DFT results

r²SCAN+rVV10 predicts that RuPS (#14) has a cell volume per atom of 15.1 A^3/atom.